We ran GGA-PBEsol on BaCoGa6 (space group P4/mmm) and found that its average volume per atom is 18.6 A^3/atom.

We ran r²SCAN+D3(BJ) on C4H4TlI3N2 (space group P-1) (+0.75% uniaxial strain parallel to [010]) and found that its average volume per atom is 20.8 A^3/atom.

We ran SCAN on intermetallic W2RuPt (space group P4/mmm) and found that its average volume per atom is 14.6 A^3/atom.

We ran SevenNet-l3i5 (machine-learned potential) on intermetallic MnFeCo2Ni6 (space group P21/m) and found that its average volume per atom is 10.9 A^3/atom.